DFT results

the reaction Ru(CH2CHCHCH2)(PhEt)* → Ru(CH2CHCHCH2)* + PhEt* on Ru(0001) precovered with 7.5 H per nm² (1.59 nm² cell, PhEt: ethylbenzene) was studied in rev-vdW-DF2 (remark: this method missed its lab check on clean surfaces' barriers), where its energy of the transition state relative to the gas-phase reactant equals -3.18 eV and its energy of the transition state less that on the clean surface, both relative to the gas equals 0.09 eV.

Within optB88-vdW//rev-vdW-DF2, (CH3)3CNH2* → CH3C(CH2)(CH3)NH2* + H* on ethylbenzene-precovered Mo(110) (1.7 molecules/nm²) (1.75 nm² cell, PhEt: ethylbenzene) (remark: the same calculation in rev-vdW-DF2 missed its lab check on clean surfaces' barriers; the layer rearranges into a higher form than its reference, and a lower one may exist; the search may have missed a lower arrangement of the layer; any barrier to entering the layer is left out) is found to have an energy of the transition state relative to the gas-phase reactant of -0.29 eV.

the reaction Ir(C2H4)2(Cp)* → Ir(C2H4)(Cp)* + C2H4* on Ir(211) precovered with 5.5 H per nm² (1.82 nm² cell) was studied in rev-vdW-DF2 (remark: this method missed its lab check on clean surfaces' barriers), where its energy of the transition state relative to the gas-phase reactant equals -2.72 eV.

the reaction Rh(acac)(cod)* → Rh(cyclo[CH2CH2CHCHCH2CHCHCH])(acac)* + H* on Rh(111) precovered with 11.4 Al per nm² (1.57 nm² cell, acac: acetylacetonate, cod: 1,5-cyclooctadiene) was studied in RPBE//rev-vdW-DF2 (remark: the layer has a lower arrangement that the search missed; the search may have missed a lower arrangement of the layer), where its energy of the transition state relative to the gas-phase reactant equals -0.15 eV.